Compound; Space group; System; Theory; Remark; Result
Ge8SSe6Te; P1; substitutional Sn on the Ge site (site 4 of 8), 1 in 24; DFT (PBEsol); -; "unit-cell parameter a 3.947 Å; unit-cell parameter b 7.022 Å; length of lattice vector c 13.62 Å; doped-site bond distance d_avg, averaged over the 6 nearest neighbours 2.945 Å; relative change in volume per atom 0.936 %"
HfZrSSe3; P2/m; substitutional Cl on the Se site (site 2 of 3), 1 in 12; r²SCAN+D3(BJ); -; "unit-cell parameter a 6.440 Å; unit-cell parameter b 3.720 Å; length of lattice vector c 12.27 Å; doped-site bond distance d_avg, averaged over the 3 nearest neighbours 2.670 Å; relative change in volume per atom -0.985 %"
Ba5Ga5Sn; P-6m2; Pb substituting for Ga (3-fold site), 1 in 20; rev-vdW-DF2; doubtful: it includes the strain energy of another functional's geometry; substitution energy 0.21 eV
andalusite (Al2SiO5); -; substitutional Sb on the Si site, 1 in 4; MS2; doubtful: it includes the strain energy of another functional's geometry; substitution energy 6.95 eV
MgPbSe2; R3m; (11-20)-oriented surface, 10.0 Å film; mBEEF; -; electron affinity (EA) 3.09 eV
MoIr4Cu3Al4; C2; (100) surface, 12.2 Å film; HSE06 hybrid DFT; -; average DOS within approximately ±0.2 eV of the Fermi level 0.357 states/eV per atom
UBiTe; P4/nmm; (100)-oriented surface, 6.5 Å film; HSE06 hybrid DFT; -; "average DOS within approximately ±0.2 eV of the Fermi level 0.379 states/eV per atom; spin polarisation near the Fermi level -3.38 %; maximum atom-resolved spin moment 2.632 Bohr magnetons"
Ba2LaAcO4I2; Amm2; -; r2SCAN meta-GGA; -; avg. distance from La to its 4 NNs 2.330 Å
CaB2GeO6; R-3; substitutional In on the Ge site, 1 in 4; DFT (PBEsol); -; "net spin magnetization integrated over the cell 1 Bohr magnetons; maximum atom-resolved spin moment 0.062 Bohr magnetons"
Ca2Pt2GaSn3; Cm; neutral Ca-on-Pt antisite defect (next to 3 Ca, 2 Ga and 4 Sn), 32-atom cell, from the pure elements; PET-MAD-S 1.6 (machine-learned potential); -; defect formation enthalpy ΔHf 2.90 eV
RhPt2Al4; C2/m; -; r²SCAN+SOC; -; V/N 15.0 Å3/atom
Y2Ni4GeSb3; P-4m2; Sn substituting for Sb (4-fold site), 1 in 12; DFT (PBEsol); -; substitution energy -0.01 eV
NbAu2; P6/mmm; (11-20)-oriented surface, 6.9 Å film; HISS; doubtful: it includes the strain energy of another functional's geometry; specific surface energy 2.03 J m-2
W2SeTe3; P-3m1; neutral H interstitial, 48-atom cell, from the pure elements; r²SCAN+rVV10; doubtful; defect formation enthalpy ΔHf 0.72 eV
D03 Fe3Ge; -; -; r2SCAN meta-GGA; -; formation energy per atom -0.01 eV atom⁻¹
B2 IrAl; Pm-3m; Co substituting for Ir, 1 in 16; revTPSS; doubtful: it includes the strain energy of another functional's geometry; substitution energy 0.53 eV